Calculated properties

Cd2Zn3SeTe4 (space group R3m, rhombohedral) (under uniaxial strain of -2.4% in the [1-100] direction, other dimensions fixed) was studied in MACE-MPA-0 (machine-learned potential), where its strain energy E_s equals 4.018 meV/atom and its σ (uniaxial, tension positive) equals -1.736 GPa.
Within MACE-MPA-0 (machine-learned potential), ScAl5N6 (space group P3m1, trigonal) (remark: without LO-TO splitting) is found to have a top zone-centre optical mode of 797 cm-1.